We ran r²SCAN on an In atom (bonded to 6 O; 3.87 Å from the defect) at an O vacancy holding two H (charge +2; as one H on metal and a hydroxyl; the missing O was bonded to 1 In and 2 Ga; nearest metals Ga at 2.0 Å, Ga at 2.1 Å, In at 2.4 Å, In at 3.0 Å and Ga at 3.7 Å) in indium gallium oxide (amorphous, 2 In per 1 Ga) (remark: such values missed their lab check, which had only other elements; a learned potential made the glass) and found that its indium-115 quadrupolar coupling C_Q is 198 MHz and its η_Q is 0.76.
When an In atom (bonded to 6 O at 2.06 to 2.48 Å) in amorphous In-Ga oxide (In:Ga = 1:1) (defect-free, quenched sample 5) is calculated with HSE06 on r2SCAN geometries (remark: such values missed their lab check, which had only other elements; a learned potential made the glass), the indium-115 quadrupolar coupling C_Q is -156 MHz.